DFT results

At the DFT (PBE) level, AuScSSe (space group No. 160) shows a formation energy per atom of -0.9 eV atom⁻¹. At the revTPSS level, Ta3RuC2 (space group No. 194) (remark: doubtful: it includes the strain energy of another functional's geometry) shows a formation energy per atom of -0.5 eV atom⁻¹. According to optB88-vdW, TiMoCN (space group R3m) (remark: doubtful: it includes the strain energy of another functional's geometry) has a formation energy per atom of -1.0 eV atom⁻¹. According to r2SCAN meta-GGA, ScAl3O6 (space group No. 146) has a formation energy per atom of -3.4 eV atom⁻¹.